DFT results

[GGA-PBEsol] Al1 Cu1 Ir1 Mg1 (F4̄3m), nickel on the iridium site, sublattice concentration 1/8 (remark: doubtful): electronic density of states near the Fermi level (within about 0.4 eV) = 0.375 states/eV per atom
[PET-OMat-S (machine-learned potential)] As4 B7 Ga1 In4 P8 (Fmm2): v_L (polycrystal) = 6.079 km/s, aggregate shear-wave velocity V_S = 3.438 km/s, Θ_D (elastic) = 439.9 K
[HSE] F1 H2 K3(100) (Immm), 5.8 Å thin film: calculated minimum direct band gap = 3.661 eV
[PET-OMat-S (machine-learned potential)] AgCuIn2Te4 (I-42m): c44 = 22.21 GPa, Poisson's ratio from the Hill-averaged bulk and shear moduli = 0.329, v_L (polycrystal) = 3.245 km/s, aggregate shear-wave velocity V_S = 1.639 km/s, Θ_D (elastic) = 170.5 K